Calculated properties

orthorhombic (Pca2_1) Hf0.5Zr0.5O2(001) ferroelectric capacitor with Mo(110) electrodes at zero bias, 8 cation planes thick, ordered alloy, bcc Mo strained to fit the film, abrupt single-domain model, polarization counted from cubic fluorite, with Y in place of all the outermost cations and 1/2 O removed for each outermost cation at its top interface, polarized away from the top interface, planes counted from the interface that the polarization points away from
functional: r2SCAN+rVV10
remark: not checked against measurements
DOS at the Fermi level in cation layer 7: 0.0085 per eV per cation
DOS at the Fermi level in cation layer 8: 0.18 per eV per cation

P4mm BaTiO3(001) ferroelectric capacitor with SrO-terminated SrRuO3(001) top and bottom electrodes in short circuit, 17 cation planes thick, ending in TiO2, cubic perovskite SrRuO3 strained to fit the film, abrupt single-domain model, planes counted from the interface that the polarization points away from
functional: r2SCAN+rVV10
remark: not checked against measurements
DOS at the Fermi level in cation layer 7: 5e-06 per eV per cation
DOS at the Fermi level in cation layer 8: 8.2e-08 per eV per cation
DOS at the Fermi level in cation layer 9: 2.2e-06 per eV per cation
DOS at the Fermi level in cation layer 10: 1.1e-07 per eV per cation
DOS at the Fermi level in cation layer 11: 1.8e-05 per eV per cation
DOS at the Fermi level in cation layer 12: 1.6e-06 per eV per cation